Computed values

Formula, Space group, Theory, Remark, Energy relative to the composition-weighted average of BaZnSn and BaCdSn in their P63/mmc forms [meV/atom]
ordered BaZn0.25Cd0.75Sn, "Imm2, #44", r2SCAN meta-GGA, doubtful: the cell and its end members may not have kept one structure, 5.813